amorphous In3GaZn2O8 capped with amorphous Al2O3, O vacancy with added 2 H (charge +4; 2.3 Å into the amorphous In3GaZn2O8 from the interface; nearest its centre are In at 1.6 Å, O at 2.1 Å and O at 2.1 Å) in a stack / PBEsol on HSE06 geometries (remark: atoms' shifts narrowly missed their lab check; one small model of the interface; includes a wider rearrangement of the stack; an unsure alignment; the passivant doesn't stay bonded at the defect; the defect has rebonded away from its first site) / initial-state In 3d binding-energy shift caused by the defect (one atom 1.6 Å from the defect's centre): 0.66 eV / initial-state O 1s binding-energy shift caused by the defect (one atom 2.1 Å from the defect's centre, the lower in value of 2 sorts there): 1.14 eV / initial-state O 1s binding-energy shift caused by the defect (one atom 2.1 Å from the defect's centre, the higher in value of 2 sorts there): 2.20 eV / initial-state In 3d binding-energy shift caused by the defect (one atom 2.4 Å from the defect's centre): 0.43 eV / initial-state O 1s binding-energy shift caused by the defect (one atom 2.9 Å from the defect's centre, the 3rd highest in value of 3 sorts there): 0.30 eV / initial-state O 1s binding-energy shift caused by the defect (one atom 2.9 Å from the defect's centre, the 2nd highest in value of 3 sorts there): 0.49 eV